Simulation summary

scandium orthoniobate [No. 12], (001) biaxial strain, ε<sub>∥</sub> = +2.4%, ε<sub>⊥</sub> = 0 by r2SCAN (remark: without LO-TO splitting) => highest optical phonon frequency at Γ 839 cm-1
Ba<sub>2</sub>Zn<sub>2</sub>Al [No. 71] by PBEsol (remark: without LO-TO splitting) => highest optical phonon frequency at Γ 294 cm-1
V<sub>2</sub>Si [No. 140] by PBEsol (remark: without LO-TO splitting) => highest optical phonon frequency at Γ 526 cm-1
NSe<sub>2</sub>O [No. 2], pressurized to 1 GPa by PET-OMat-S+D3(BJ) (machine-learned potential) (remark: without LO-TO splitting) => highest optical phonon frequency at Γ 773 cm-1